c-indium sesquioxide, (Mg_In–N_O) defect complex, charge +2, spin 1, on the In site with 6 O at a mean 2.19 Å, about C1 symmetry, nucleus: In with 5 O at 2.09 to 2.19 Å and 1 N at 2.55 Å, 2.55 Å from the atom with the most spin
functional: PBEsol on HSE06 geometries
e²Qq/h of ¹¹⁵In: 264 MHz
net unpaired spin inside the atomic Voronoi polyhedron: 0.021 electrons